Computed values

When unstrained Sn (β-Sn, I41/amd) is measured, the highest zone-centre phonon is 132.5 cm⁻¹ (Γ5 mode, neutron scattering). Within DFT-PBEsol, β-elemental tin (+2% biaxial strain parallel to (110), zero out-of-plane strain) (remark: without LO-TO splitting) is found to have a top zone-centre optical mode of 122 cm-1.
CoAgTe4 in P2/m (at 1 GPa) was studied in PET-OMAD-S (machine-learned potential) (remark: without LO-TO splitting), where its top zone-centre optical mode equals 236 cm-1.
VMnGa in I4mm (+0.75% uniaxial strain parallel to [001]) was studied in DFT-r2SCAN (remark: without LO-TO splitting), where its top zone-centre optical mode equals 357 cm-1.
Within DFT-PBEsol, LaSc2Si3 in P4/mmm (remark: without LO-TO splitting) is found to have a top zone-centre optical mode of 276 cm-1.
Within DFT-r2SCAN, Pd2B in P6_3/mmc (remark: doubtful; without LO-TO splitting) is found to have a top zone-centre optical mode of 536 cm-1.
Within DFT-r2SCAN, NiAu2Sn2 in P-6m2 (remark: without LO-TO splitting) is found to have a top zone-centre optical mode of 189 cm-1.
Hg2Cd3S4Se in R3m was studied in PET-OMat-S (machine-learned potential) (remark: without LO-TO splitting), where its top zone-centre optical mode equals 274 cm-1.
Within DFT-PBEsol, B5NAs4 in Imm2 (remark: without LO-TO splitting) is found to have a top zone-centre optical mode of 920 cm-1.
InGeTe in R-3m (on the lattice of InSnTe) was studied in DFT (LDA) (remark: without LO-TO splitting), where its top zone-centre optical mode equals 227 cm-1.
Within DFT-PBEsol, Al4NAs3 in Amm2 (remark: without LO-TO splitting) is found to have a top zone-centre optical mode of 550 cm-1.
CaYIr2Ga in Imm2 was studied in DFT-r2SCAN (remark: without LO-TO splitting), where its top zone-centre optical mode equals 230 cm-1.
Within EAM (force field), TiTa2W3 in P4/mmm (remark: without LO-TO splitting) is found to have a top zone-centre optical mode of 250 cm-1.
Within DFT-r2SCAN, Au2ZnGeTe2Se2 in P1 (remark: without LO-TO splitting) is found to have a top zone-centre optical mode of 258 cm-1.
Hf2MoSi6 in C222 was studied in SevenNet-0 (machine-learned potential) (remark: without LO-TO splitting), where its top zone-centre optical mode equals 371 cm-1.
Within SOGGA, TaWCr2 in Fm-3m (remark: without LO-TO splitting) is found to have a top zone-centre optical mode of 293 cm-1.
Cd4HgS4Te in Imm2 (+2% (001) biaxial strain) was studied in Stillinger-Weber (force field) (remark: without LO-TO splitting), where its top zone-centre optical mode equals 372 cm-1.
NaY2AgSe4 in P2/m (-2% uniaxial strain parallel to [010]) was studied in SevenNet-l3i5 (machine-learned potential) (remark: without LO-TO splitting), where its top zone-centre optical mode equals 213 cm-1.
Within vdW-DF-cx, RbBrF2 in R-3m (-2.25% (0001) biaxial strain) (remark: without LO-TO splitting) is found to have a top zone-centre optical mode of 458 cm-1.
Within DFT-HSE06, Ti2MoAlN2 in Imm2 (remark: without LO-TO splitting) is found to have a top zone-centre optical mode of 707 cm-1.
CsCl-type LiPd (+2% (111) biaxial strain) was studied in PET-MAD-S 1.6 (machine-learned potential) (remark: without LO-TO splitting), where its top zone-centre optical mode equals 394 cm-1.
Mn2FePb in P4/mmm was studied in DFT-HSE06 (remark: doubtful; without LO-TO splitting), where its top zone-centre optical mode equals 196 cm-1.
TlGaSSe in C2/m (-1.5% uniaxial strain parallel to [100]) was studied in r2SCAN+rVV10 (remark: without LO-TO splitting), where its top zone-centre optical mode equals 319 cm-1.
Within DFT-PBEsol, CaZnSe2 in R-3m (remark: without LO-TO splitting) is found to have a top zone-centre optical mode of 219 cm-1.
WPtCd in P4/nmm (+3% (001) biaxial strain) was studied in DFT-r2SCAN (remark: without LO-TO splitting), where its top zone-centre optical mode equals 202 cm-1.